a mean-field microkinetic model on r2SCAN+rVV10//rev-vdW-DF2 (worse than guessing on published processes) predicts that TiSi growth by thermal ALD from sequential pulses of TiI4 and Si2H6 on Si-terminated TiSi(210) (indexed with b < c < a) (doses: 10 Pa for 2 s then 100 Pa for 10 s, with 5 s purges) (remark: this model missed its lab check; some by-products' volatility is assumed; no growth of TiSi; that may be false, as this functional puts deposition too far uphill) has a net Si growth per cycle (100 °C) of 0.00 atoms/nm², a net Ti growth per cycle (100 °C) of 0.00 atoms/nm², a net Si growth per cycle (200 °C) of 0.00 atoms/nm², a net Ti growth per cycle (200 °C) of 0.00 atoms/nm², a net Si growth per cycle (300 °C) of 0.00 atoms/nm² and a net Ti growth per cycle (300 °C) of 0.00 atoms/nm². ωB97M-V//ωB97X-D3(BJ) predicts that the gas-phase dissociation InCl2(StBu)⁻ → InCl(StBu)⁻ + Cl (remark: not checked against measurements) has a dissociation energy at 0 K of 2.96 eV. DD-RSH-CAM gives Zn on Ga's site in α-Ga2O3 in R-3c a distance from the Zn atom to its nearest neighbour, O (charge +1) of 1.91 Å, a displacement of the Zn atom from the lattice site (charge +1) of 0.33 Å, a distance from the Zn atom to its nearest neighbour, O (charge -1) of 1.99 Å and a displacement of the Zn atom from the lattice site (charge -1) of 0.12 Å. HSE06 hybrid DFT predicts that C interstitial impurity inside a free-standing trigonal-prismatic (2H) WS2 monolayer (remark: a further charge may be stable) has a highest stable charge of 2 e and a lowest stable charge of 0.00 e. HSE06 on r2SCAN geometries gives an O atom (bonded to 1 In and 3 Ga; to 3 Ga without the defect; 3.47 Å from the defect) at an O vacancy (charge +2; the missing O was bonded to 1 Ga and 2 Zn; nearest metals Zn at 2.6 Å, Zn at 2.8 Å, Zn at 2.9 Å, Ga at 2.9 Å and Ga at 3.5 Å) in amorphous InGaZnO4 (remark: such values missed their lab check; a learned potential made the glass) a quadrupole coupling C_Q of ¹⁷O of 2.34 MHz. HSE06 on r2SCAN+rVV10 geometries predicts that Pca2₁ Hf0.5Zr0.5O2 with 6.25% Y on cation sites, compensated by vacancies on 1.56% of O sites (film orientation (111), biaxial strain +3%, one Hf15Zr15Y2O63 SQS, switching path: uniform, polar ↔ spacer layer swap) (remark: the band's highest image may be no saddle) has a theoretical band gap (at the transition state) of 5.04 eV. TASK on r2SCAN geometries gives heavily tin-doped GaN (P63mc, 6.25% of the gallium replaced, 2.7×10²¹ dopant atoms/cm³) (without spin-orbit coupling, periodic arrangement of neutral dopant atoms, undoped bulk r2SCAN cell dimensions) (remark: not checked against measurements) a spectral weight kept by the unfolded band (at the Fermi surface) of 66 %, a share of the band on Sn (at the Fermi surface) of 16 % and a share of the band on the replaced atom before doping (at the Fermi surface) of 2.3 %. B3LYP-D4/C-PCM with no outer waters predicts that aqueous [WO2(OH)(H2O)3]⁺ (distorted octahedral, singlet) has a O-H bond length of the most positive H of 0.974 Å, a zero-point energy of 247.4 kJ/mol and a coordination number of W of 6. PBE0-D3(BJ)//ωB97X-D3(BJ) predicts that the product complex for the gas-phase silylation reaction ZrCl4 + SiH2Cl2 → Zr(SiHCl2)Cl3 + HCl (spin singlet) (remark: not checked against measurements) has an enthalpy at 298 K relative to the separated reactants of 148.2 kJ/mol. rev-vdW-DF2 predicts that an 8-monolayer-thick WSe2 film with AbA BcB CaC AbA BcB CaC AbA BcB stacking order (sites labeled bottom to top, uppercase for anions and lowercase for cations) (remark: not checked against measurements) has a lattice constant (fixed at the lone layer's) of 3.299 Å, an interlayer binding energy (per interface) of 22.52 meV/Å², an electrostatic potential step (vacuum above minus below) of -374.2 mV and an out-of-plane 2D polarization (positive upward) of -3.313 pC/m. r2SCAN+rVV10 predicts that Gd-doped antipolar orthorhombic Pbca ZrO2 with 6.25% Gd on the cation sites and 1.56% charge-compensating O vacancies on the O sites (in-plane cell vectors of the polar phase's (001) plane scaled by +2% biaxial strain, own orientation of lowest energy, one special quasi-random Zr30Gd2O63 cell) has an effective coordination number of Gd of 6.4, a mean bond length of Gd of 2.306 Å, an effective coordination number of Zr of 6.7, a mean bond length of Zr of 2.159 Å, an effective coordination number of O of 3.4 and a mean bond length of O of 2.162 Å. r2SCAN+SOC + Boltzmann transport with a constant mean free path predicts that delta′-niobium nitride in No. 194 (r²SCAN geometry) (remark: the same calculation in r2SCAN missed its lab check; a component's sign depends on the scattering that is assumed) has an ordinary weak-field Hall coefficient at 295 K (negative if electron-like) (field along a) of 5.54 ×10⁻¹⁰ m³/C, an ordinary weak-field Hall coefficient at 295 K (negative if electron-like) (field along c) of 3.39 ×10⁻¹⁰ m³/C and an ordinary weak-field Hall coefficient at 295 K (negative if electron-like) (averaged over directions) of 4.82 ×10⁻¹⁰ m³/C. DFT (PBEsol) gives an ordered alloy with C on 1 of 8 N sites in aluminum nitride in No. 186 (wurtzite structure, neutral Al8N7C cell of symmetry Cm, in shear on (10-10) along [-12-10], other stresses relaxed) (remark: the magnetic moment jumps along the path; the cell distorts with no load, and only one orientation of that was followed) a true shear stress (at 1.4% shear strain) of 1.17 GPa, a true shear stress (at 3.5% shear strain) of 2.79 GPa, a true shear stress (at 7% shear strain) of 5.00 GPa, a true shear stress (at 10.5% shear strain) of 8.02 GPa, a true shear stress (at 14% shear strain) of 10.7 GPa and a true shear stress (at 17.5% shear strain) of 12.7 GPa. r2SCAN+rVV10 gives the reaction NH3(g) + CH3* → NH2* + CH4(g) (exchange with a surface group; the molecule's H atom bonds to the surface group's C atom, and the rest of the molecule stays on the surface) at a surface Ga atom on otherwise H-covered Al0.25Ga0.75N(0001) (H on three top atoms in four, a neighbouring Ga bears H, 1.04 nm² cell) (remark: not checked against measurements; one random arrangement of the alloy) an activation barrier (from the adsorbed state) of 1.56 eV, a transition-state energy (relative to the separated reactants) of -0.53 eV and a reverse barrier (from the adsorbed products) of 0.18 eV. LAK on r2SCAN geometries gives a Ga atom (bonded to 4 O; to 5 O without the defect; 3.55 Å from the defect) at an O vacancy holding two H (charge +2; as one H on metal and a hydroxyl; the missing O was bonded to 2 Ga and 1 Zn; nearest metals Ga at 1.8 Å, Ga at 1.9 Å, Zn at 2.1 Å, Ga at 2.5 Å and Ga at 3.7 Å) in amorphous 2:1:1 indium-gallium-zinc oxide (remark: such values missed their lab check; a learned potential made the glass) a quadrupole coupling C_Q of ⁷¹Ga of 20.5 MHz. DFT (PBEsol) predicts that the fcc-Cu(111)/C11b-MoSi2(110) interface (bottom-up, matched 3:1 in-plane cells, ≤ 1.7% lattice strain, aligned close-packed directions) (remark: the same calculation in r2SCAN missed its lab check; an idealized interface) has a work of adhesion (between the lower Cu and the upper MoSi2) of 3.14 J/m². r2SCAN + Boltzmann transport with a constant relaxation time predicts that CaPdCd in Pnma (r2SCAN structure, axes b < a < c) (remark: this method missed its lab check on Hall coefficients for a constant mean free path; a component's sign depends on the scattering that is assumed) has an ordinary weak-field Hall coefficient at 295 K (negative if electron-like) (field along a) of 0.297 ×10⁻¹⁰ m³/C, an ordinary weak-field Hall coefficient at 295 K (negative if electron-like) (field along b) of -1.34 ×10⁻¹⁰ m³/C, an ordinary weak-field Hall coefficient at 295 K (negative if electron-like) (field along c) of -0.872 ×10⁻¹⁰ m³/C and an ordinary weak-field Hall coefficient at 295 K (negative if electron-like) (averaged over directions) of -0.639 ×10⁻¹⁰ m³/C. HSE06-D3//r2SCAN+rVV10 predicts that OH adsorbed on bare monoclinic HfO2(001) (coverage 0.95 per nm², intact) (remark: not checked against measurements; the surface is metastable, as it has a lower form; a bond of the surface opens) has an adsorption energy (negative if bound) of -2.58 eV. transition-state theory on ωB97M-V//r2SCAN+rVV10 predicts that dicarbonyl(cyclopentadienyl)(ethyl)ruthenium adsorbed on a full inhibitor layer of (dimethylamino)trimethylsilane (bound by SiMe3(NMe2) + H* → SiC3H9* + C2H7N; 0.7 per nm²) on methylated amorphous SiO2 as a model for SiOCH, with 2.8 Si–CH3 nm⁻² and 1.4 OH nm⁻² (1.45 nm² supercell) (remark: not checked against measurements; one patch of a glass that a learned potential made; the slab may have a lower form; with estimated vibrations) has a Arrhenius activation energy of molecular desorption (250 °C) of 0.58 eV, a log10 of the rate constant of molecular desorption in s⁻¹ (150 °C) of 11.0 and a log10 of the rate constant of molecular desorption in s⁻¹ (250 °C) of 12.3. ωB97M-V/SMD//B3LYP-D4 with no outer waters and a literature proton hydration energy gives the aqueous equilibrium [Au(OH)(H2O)] ⇌ [Au(OH)2]⁻ + H⁺ (remark: this method missed its lab check; the method's mean absolute error on like measurements is 4.1 log units) a pKa at 25 °C of 6.2 and a standard Gibbs energy of reaction at 25 °C of 35.4 kJ/mol. dielectric-dependent range-separated hybrid r2SCAN predicts that interstitial Zr inside the layer in free-standing monolayer 1T-ZrSe2 (remark: a further charge may be stable) has a most stable charge with Fermi level in mid gap of 2 e, a highest stable charge of 2 e and a lowest stable charge of 0.00 e. PBEsol + Landauer transport gives the (32-51) twin GB in MoP (WC prototype) (remark: the same calculation in r2SCAN missed its lab check on pure metals' clean boundaries) a specific resistance of 2.69 fΩ m², a mean electron reflection probability of 62.8 % and a Landauer conductance per area of 0.2335 ×10¹⁵ S/m². transition-state theory on r2SCAN+rVV10 predicts that the reaction C2H5O* → C2H4 + O* + H* at a full inhibitor layer of ethanol (bound by EtOH + OH* → C2H5O* + H2O; 3.4 per nm²) on amorphous WO3 with an OH density of 4.1 nm⁻², as a model of native W oxide (1.46 nm² supercell) (remark: this method missed its lab check on layers' densities and losses; a lower path may exist; may be too low, as electrons probably enter the slab's coarsely sampled conduction band; one patch of a glass that a learned potential made; the loss may only thin the layer; with estimated vibrations) has a log10 of the net rate per site in s⁻¹, ignoring competing reactions (150 °C) of -6.3, a log10 of the net rate per site in s⁻¹, ignoring competing reactions (250 °C) of -2.6, a log10 of the net rate per site in s⁻¹, ignoring competing reactions (350 °C) of 0.0 and a log10 of the net rate per site in s⁻¹, ignoring competing reactions (450 °C) of 1.8. rev-vdW-DF2 predicts that CCC(C)CCHC(C)O* → CCC(C)CCHCO* + C* on Ru(10-11) (remark: this method missed its lab check) has an activation barrier from the adsorbed reactant of 0.87 eV. HSE06 on r2SCAN geometries predicts that an O atom (bonded to 2 Ga and 2 Zn; 2.54 Å from the defect) at an O vacancy holding two H (charge 0; as two H on metals; the missing O was bonded to 1 In and 2 Ga; nearest metals Ga at 1.8 Å, In at 2.1 Å, Ga at 2.5 Å, Zn at 3.3 Å and Ga at 3.4 Å) in amorphous 2:3:1 indium-gallium-zinc oxide (remark: such values missed their lab check; a learned potential made the glass) has a quadrupole coupling C_Q of ¹⁷O of -2.00 MHz. HISS gives oxygen vacancy near the SiO2/GaN(1-100) interface (a-SiO2 side, 4.3 Å from interface 2, site with 2 Si nearest neighbors) (remark: one site in one model; a metastable level in HSE06; not converged with the cell's size; the same calculation in HSE06 missed its lab check) a transition level above valence band of GaN (+2/+1) of 3.20 eV. DFT-LDA predicts that rutile TiO2 with 2 Sc for Ti and 2 F for O in 8 formula units (lowest arrangement found, stress-free, space group P1, the ideal rutile cell's axes a ≤ b, single domain at 0 K and fixed strain) (remark: the same calculation in r2SCAN+rVV10 missed its lab check; the cell is polar, so this may be a frozen ferroelectric's response; undoped rutile TiO2 comes out much too soft) has a mean static permittivity of 58.6, a static permittivity along a of 65.2, a static permittivity along b of 65.3 and a static permittivity along c of 45.4. DFT (PBEsol) gives Pca2₁ Hf0.5Zr0.5O2 with 6.25% Mg on cation sites, compensated by vacancies on 3.12% of O sites ((001)-oriented film, ε = 0% (biaxial), one Hf15Zr15Mg2O62 special quasirandom structure, monodomain, x1 along the long cell axis, x3 along P referenced to fluorite) (remark: not checked against measurements) an elastic constant C11 of 337 GPa, an elastic constant C22 of 368 GPa, an elastic constant C33 of 377 GPa, an elastic constant C23 of 128 GPa, an elastic constant C13 of 107 GPa and an elastic constant C12 of 137 GPa. r2SCAN with semicore states gives an O atom (bonded to 4 In at 2.14 to 2.47 Å) in amorphous ternary oxide containing indium and gallium in a mole ratio of 3 to 1 (sample 2, generated by quenching, no defect introduced) (remark: such values missed their lab check; a learned potential made the glass) a quadrupole coupling C_Q of ¹⁷O of -1.85 MHz. PBE0-D3(BJ) predicts that the gas-phase reaction SiH3Cl + H2O → SiH2Cl(OH) + H2 has a magnitude of the transition state's imaginary frequency of 1235 cm-1, a O-H distance in the transition state (breaking bond) of 1.112 Å, a Si-H distance in the transition state (breaking bond) of 1.721 Å, a H-H distance in the transition state (forming bond) of 1.174 Å and a Si-O distance in the transition state (forming bond) of 1.820 Å. r2SCAN+rVV10 gives a surface Si atom (bonded to H, Si and Ge, and to Si of the adsorbate; 0.1 Å above the adsorbate-free surface's top heavy atom) beside reacted SiH2 (inserted into a surface Ge-Si bond) on Si0.5Ge0.5(100)-(2×1) slab whose dimer atoms each carry one H (coverage 0.82 × 10¹⁴ cm⁻²) (remark: one random arrangement of the alloy; other products may be lower) a bond length Si-H of 1.50 Å, a bond length Si-Si of 2.35 Å, a bond length Si-Ge of 2.39 Å and a bond length Si-Si (to the adsorbate) of 2.34 Å. TASK on r2SCAN geometries gives titanium-doped P6₃mc ZnO with 2.08% substitution on the zinc sublattice (8.8×10²⁰ dopant atoms/cm³) (without spin-orbit coupling, periodic arrangement of neutral dopant atoms, undoped bulk r2SCAN cell dimensions) (remark: the same calculation in HSE06 missed its lab check) an optical effective mass along c (undoped host with as many electrons in rigid bands) of 0.491 m_e and an optical effective mass perpendicular to c (undoped host with as many electrons in rigid bands) of 0.513 m_e.